Simulation summary

Compound	Case	Method	Remark	Result
amorphous InGaZnO4 (cooled at 270 K/ps)	O atom (bonded to 1 In, 1 Ga and 1 Zn; 3.59 Å from the defect) at interstitial H (charge -1; as a hydroxyl; nearest metals Ga at 2.3 Å, Ga at 2.3 Å, Zn at 2.4 Å, Zn at 2.5 Å and In at 3.2 Å)	HSE06 on r2SCAN geometries	such values missed their lab check; a learned potential made the glass; metals trap two of the electrons, and in HSE06 such forms are almost never as stable as charge +1; includes a lasting rearrangement of the glass	quadrupole coupling C_Q of ¹⁷O 4.13 MHz
a-InGaO (In:Ga = 3:1)	O atom (bonded to 4 In at 2.10 to 2.30 Å), defect-free, quenched sample 4	LAK on r2SCAN geometries	such values missed their lab check; a learned potential made the glass	quadrupole coupling C_Q of ¹⁷O -1.71 MHz
a-InZnO (In:Zn = 1:1)	O atom (bonded to 2 In and 2 Zn; 3.28 Å from the defect) at an O vacancy (charge +2; the missing O was bonded to 2 In and 2 Zn; nearest metals Zn at 2.3 Å, In at 2.5 Å, In at 2.7 Å, Zn at 3.1 Å and Zn at 3.2 Å)	DFT-r2SCAN	such values missed their lab check; a learned potential made the glass	quadrupole coupling C_Q of ¹⁷O 1.76 MHz; field-gradient asymmetry η 0.77